DFT results

RuO4 in C2/c (at 1.5 GPa) was studied in B1WC, where its calculated minimum direct band gap equals 3.539 eV. Within r²SCAN+D3(BJ), C16H12N8Se2 in P-1 is found to have a calculated minimum direct band gap of 2.111 eV. Within DD-PBE0, ScSiS3 in P-31m is found to have a calculated minimum direct band gap of 2.118 eV. Within GW (G₀W₀@PBE), 3R delafossite YCuO2 (+2.4% (10-10) biaxial strain) is found to have a calculated minimum direct band gap of 3.869 eV. LiTa3O8 in P21/c was studied in HSE06 hybrid DFT, where its calculated minimum direct band gap equals 5.260 eV. Within HSEsol, AgAlPbS4 in C2 is found to have a calculated minimum direct band gap of 1.012 eV. Within TASK, CsK3S2 in P-4m2 is found to have a calculated minimum direct band gap of 5.084 eV. Within r2SCAN meta-GGA, ScInPbCl6 in P312 is found to have a calculated minimum direct band gap of 3.222 eV. Within PBE0, ZnZrF6 in R-3 is found to have a calculated minimum direct band gap of 9.556 eV. Within GW (G₀W₀@r²SCAN), Ba3SSe2 in P-3m1 is found to have a calculated minimum direct band gap of 3.658 eV. Sr2TaNO3 in Immm (+3% biaxial strain parallel to (001), zero out-of-plane strain) was studied in RS-DDH, where its calculated minimum direct band gap equals 1.922 eV. Within v2-sregTM, InAl3PSb3 in R3m is found to have a calculated minimum direct band gap of 0.562 eV. Mg2Hg3Zn2S7 in R3m was studied in HSE06 hybrid DFT, where its calculated minimum direct band gap equals 1.496 eV. Hg3PI3 in Pm (at the lattice parameters of Hg3AsI3) was studied in mBJ, where its calculated minimum direct band gap equals 1.284 eV. Within CAM-B3LYP, Au2ScInS4 in P2221 is found to have a calculated minimum direct band gap of 4.849 eV. Within r²SCAN50, Ag2ZnI4 in Aem2 is found to have a calculated minimum direct band gap of 5.057 eV.